Calculations on monoclinic YLa5O9 (space group Cm) ((010) in-plane biaxial strain of -1.2%) with PBEsol (remark: doubtful) yield a hole effective mass (harmonic mean over directions) of 2.373 m0.
Calculations on monoclinic Tl2CO3 (space group C2/m) with AM05 (remark: doubtful) yield a hole effective mass (harmonic mean over directions) of 2.447 m0.
Calculations on orthorhombic Ti3GeO8 (space group Cmmm) ((010) in-plane biaxial strain of -2.4%) with PBE yield a hole effective mass (harmonic mean over directions) of 2.231 m0, an E(ε) − E(0) of 23.20 meV per atom and a mean in-plane stress (negative in compression) of -15.42 GPa.
With LDA, we obtain for cubic MoLaMgKO6 (space group F-43m) (remark: doubtful) a hole effective mass (harmonic mean over directions) of 1.502 m0.
With WC, we obtain for orthorhombic InLiSe2 ((010) in-plane biaxial strain of -3%) a hole effective mass (harmonic mean over directions) of 0.430 m0, an E(ε) − E(0) of 6.821 meV per atom and a mean in-plane stress (negative in compression) of -1.285 GPa.
Calculations on trigonal ordered Ba0.5Sr0.5Mg2Sb2 (space group P-3m1) (lattice parameters set to BaSrMg4Bi4 values) with PBE yield a hole effective mass (harmonic mean over directions) of 0.214 m0.
Calculations on orthorhombic CaCO3 (space group Pnma) ((001) in-plane biaxial strain of -0.8%) with r2SCAN yield a hole effective mass (harmonic mean over directions) of 2.744 m0, an E(ε) − E(0) of 0.486 meV per atom and a mean in-plane stress (negative in compression) of -0.692 GPa.
Calculations on BaSrHf2O6 (space group Imm2) (+1.12% shear strain between [100] and [010]) with MS2 (remark: doubtful) yield a hole effective mass (harmonic mean over directions) of 2.027 m0.